DFT results

compound; system; method; remark; work function with the adsorbate [eV]
p(2×2)-O/Pt(111) (0.25 ML, fcc hollow); adsorbed product of the step Pt(MeCp)Me3 → C9H15Pt* + H* (Pt(MeCp)Me3 dissociates at a C-H bond of the ring's methyl), coverage 0.94 per nm²; r²SCAN on r²SCAN+rVV10 geometries; "the program warned about the relaxation's electronic state; the product may have lower forms"; 4.33
adsorbate-free Co(0001); intact adsorbed AlEt3, coverage 1.19 per nm²; r²SCAN on r²SCAN+rVV10 geometries; "partly dissociated, with a bond stretched by over 18%; at best metastable, as a reacted form is lower"; 4.16